Simulation summary

When B2 TiPt is calculated with LAK, the average DOS within approximately ±0.2 eV of the Fermi level is 1.225 states/eV per atom and the average electron speed at the Fermi level is 4.311 10⁵ m/s.
When hexagonal ZrRhGa [#189] is calculated with HISS, the average DOS within approximately ±0.2 eV of the Fermi level is 0.205 states/eV per atom.
When Y2IrPd3 [R-3m] is calculated with HISS, the average DOS within approximately ±0.2 eV of the Fermi level is 0.509 states/eV per atom.
We ran DFT-HSE06 on auricupride (AuCu₃) (applied [001]–[110] shear of +3.6%) and found that its average DOS within approximately ±0.2 eV of the Fermi level is 0.230 states/eV per atom and its average electron speed at the Fermi level is 11.07 10⁵ m/s.
We ran DFT-r2SCAN on trigonal Co₂PtNi₃ [#156] and found that its average DOS within approximately ±0.2 eV of the Fermi level is 1.094 states/eV per atom, its electron spin polarization in an energy window around E_F is -74.58 % and its largest local spin magnetic moment μ_spin is 2.083 μ_B.
When tetragonal Ba₂FeNbO₆ [#123] (input geometry with Cm symmetry) is calculated with DFT-PBEsol, the average DOS within approximately ±0.2 eV of the Fermi level is 0.262 states/eV per atom, the electron spin polarization in an energy window around E_F is -41.13 %, the largest local spin magnetic moment μ_spin is 3.254 μ_B and the relative energy E_rel (reference: P4/mmm structure) is 0.00 meV/atom.
We ran DFT-PBEsol on monoclinic Zr₂Ta₂NbNi [#12] (remark: doubtful: the average over energy may be far from the value at the Fermi level itself, and can even change the other way) and found that its average DOS within approximately ±0.2 eV of the Fermi level is 0.974 states/eV per atom.
We ran MS-B86bl on rhombohedral PtAu₂AgIn₂ [#160] and found that its average DOS within approximately ±0.2 eV of the Fermi level is 0.387 states/eV per atom.